Calculated properties

1. Fr2NaYbAt6 [Fm-3m]: r²SCAN+rVV10 volume 47.9 Å³ per atom
2. Al<sub>4</sub>RuSr [Pmma]: r2SCAN elastic constant C<sub>11</sub> 121 GPa, elastic constant C<sub>12</sub> 55.6 GPa, elastic constant C<sub>13</sub> 24.7 GPa, elastic constant C<sub>22</sub> 135 GPa, elastic constant C<sub>23</sub> 33.4 GPa, elastic constant C<sub>33</sub> 81.9 GPa
3. Ca4Mg4O(PO4)4F3 [C2]: r2SCAN shortest P–O distance 1.54 Å, shortest Mg–F distance 1.88 Å, shortest Mg–O distance 1.92 Å, shortest Ca–F distance 2.22 Å, shortest Ca–O distance 2.23 Å
4. Cu2Te2Se [P-1]: r2SCAN number of electrons in occupied 4p states per Se atom 4.6, barycentre of the filled part of the Se 4p band referenced to the Fermi energy -3.70 eV